pyrochlore Dy$_2$Sn$_2$O$_7$; r2SCAN; maximum phonon frequency: 769 cm-1; ⟨ω$_{ph}$⟩: 344 cm-1; T$_D$ derived from the average phonon frequency: 659 K; max. phononic bandgap width: 21 cm-1; vibrational zero-point energy: 63.9 meV per atom; constant-volume specific heat (Cv, 298 K): 0.316 J g⁻¹ K⁻¹
CdSbS$_2$Cl (#62); r2SCAN; maximum phonon frequency: 340 cm-1; highest LO phonon frequency at Γ: 340 cm-1
PtS$_2$ (#61); r2SCAN+rVV10 (remark: has imaginary modes); maximum phonon frequency: 464 cm-1
Pd(SO$_4$)$_2$ (#12); r2SCAN+rVV10; maximum phonon frequency: 1351 cm-1; highest LO phonon frequency at Γ: 1348 cm-1; ⟨ω$_{ph}$⟩: 514 cm-1; T$_D$ derived from the average phonon frequency: 987 K; max. phononic bandgap width: 229 cm-1; vibrational zero-point energy: 95.7 meV per atom